DFT results

1. Ag₃Ca₄Ge (R3̄m, no. 166), bismuth-on-germanium substitution, 1 of 4 replaced: LDA substitution energy -0.5 eV
2. WBaN₃ (P1, no. 1), oxygen-on-nitrogen substitution (site 5 of 6), 1 of 18 replaced: r²SCAN+rVV10 substitution energy -3.3 eV
3. SnPt₅Sb (P4/mmm, no. 123), silicon-on-antimony substitution, 1 of 4 replaced: r²SCAN-L (remark: doubtful: it includes the strain energy of another functional's geometry) substitution energy -0.8 eV
4. Zn₄Se₃Te (Pmm2, no. 25), bromine-on-tellurium substitution, 1 of 4 replaced: r²SCAN+D3(BJ) substitution energy 0.6 eV
5. Cu2HgSiS4 (Pmn21), Pt substituting for Hg, 1 in 4: HSE06 substitution energy 1.4 eV
6. SrIr5Zn7 (C2), Al substituting for Zn (next to 4 Ir and 6 Zn), 1 in 14: r2SCAN substitution energy -0.7 eV
7. SnGaNi (F4̄3m, no. 216), silicon-on-gallium substitution, 1 of 8 replaced: PBEsol substitution energy 0.2 eV
8. AgBaSb (P6₃/mmc, no. 194), nickel-on-silver substitution, 1 of 8 replaced: r2SCAN substitution energy 0.9 eV
9. GaPd₄La₂As₃ (C222, no. 21), silver-on-palladium substitution (site 3 of 3), 1 of 12 replaced: r²SCAN+D3(BJ)-ATM substitution energy 1.4 eV
10. Mg6ZnGa (Fmmm), Sn substituting for Mg (next to 2 Ga, 8 Mg and 2 Zn), 1 in 24: r2SCAN substitution energy 0.0 eV
11. AlCuCa (P31m, no. 157), zinc-on-aluminum substitution, 1 of 9 replaced: WC (remark: doubtful: it includes the strain energy of another functional's geometry) substitution energy 0.4 eV
12. VMg₅O₆ (C2/m, no. 12), fluorine-on-oxygen substitution (site 2 of 2), 1 of 18 replaced: PBEsol substitution energy 2.4 eV
13. Ga₂Zn₅La (Immm, no. 71), germanium-on-gallium substitution, 1 of 8 replaced: PET-OMAD-S (machine-learned potential) substitution energy 0.1 eV
14. AlGaPdLa (R3m, no. 160), cadmium-on-gallium substitution, 1 of 8 replaced: r2SCAN substitution energy 1.0 eV
15. NbZrCN (P3m1, no. 156), tantalum-on-zirconium substitution (site 3 of 3), 1 of 12 replaced: HSE06 substitution energy 0.6 eV
16. CuSr₂O₃ (Immm, no. 71), iridium-on-strontium substitution, 1 of 10 replaced: MACE-MPA-0 (machine-learned potential) (remark: doubtful: the cells may differ in a second way, such as a distortion that only some of them made, so their differences needn't come from the stated change) substitution energy 7.4 eV
17. Y₆Ge₂SbSe₃ (P1̄, no. 2), sulfur-on-selenium substitution (site 2 of 2), 1 of 12 replaced: MACE-MPA-0 (machine-learned potential) substitution energy -0.1 eV
18. Nb₂AsP (C2, no. 5), silicon-on-phosphorus substitution (site 2 of 2), 1 of 9 replaced: HSE06 (remark: doubtful: it includes the strain energy of another functional's geometry) substitution energy 1.6 eV
19. beta-PbO₂, gallium-on-lead substitution, 1 of 8 replaced: MS2 (remark: doubtful: it includes the strain energy of another functional's geometry) substitution energy -0.3 eV
20. Sn₄Pd₂Sb (R3̄m, no. 166), copper-on-palladium substitution, 1 of 8 replaced: HSE06 substitution energy 1.3 eV
21. LiLa2FeO6 (R-3), Au substituting for Fe, 1 in 4: HSE06 (remark: not the ground state) substitution energy 4.8 eV
22. SnGe (R3m, no. 160), antimony-on-tin substitution (site 1 of 4), 1 of 16 replaced: PET-OMat-S (machine-learned potential) substitution energy 0.3 eV
23. A15 Nb3Al (Pm-3n), Fe substituting for Nb, 1 in 24: HSE06 substitution energy 1.7 eV
24. Sc₄GeS₂ (P2₁/m, no. 11), aluminum-on-germanium substitution, 1 of 4 replaced: PBEsol substitution energy 1.4 eV
25. Mo₂NbTaC₂ (P3m1, no. 156), zirconium-on-tantalum substitution, 1 of 4 replaced: r2SCAN substitution energy 0.0 eV
26. FeIr3 (P4/mmm), Lu substituting for Ir (site 1 of 2), 1 in 24: SevenNet-0 (machine-learned potential) substitution energy -1.4 eV
27. SnPd₇ (Fm3̄m, no. 225), lead-on-tin substitution, 1 of 4 replaced: MACE-MPA-0 (machine-learned potential) substitution energy 0.9 eV
28. zincblende HgSe (F4̄3m, no. 216), manganese-on-mercury substitution, 1 of 16 replaced: HSE06 substitution energy -1.4 eV
29. VZr₂NaF₁₁ (C2/m, no. 12), chlorine-on-fluorine substitution (site 4 of 5), 1 of 22 replaced: LDA (remark: doubtful: it includes the strain energy of another functional's geometry) substitution energy 2.5 eV
30. TiHf₃As₄ (P3m1, no. 156), vanadium-on-titanium substitution, 1 of 4 replaced: PBEsol substitution energy 1.4 eV
31. Hf2Ge (I4/mcm), Sb substituting for Ge, 1 in 8: rev-vdW-DF2 (remark: doubtful: it includes the strain energy of another functional's geometry) substitution energy 1.1 eV
32. Co₃MoSi₅ (I4̄m2, no. 119), nickel-on-cobalt substitution (next to 8 Si), 1 of 12 replaced: HSE06 substitution energy -0.5 eV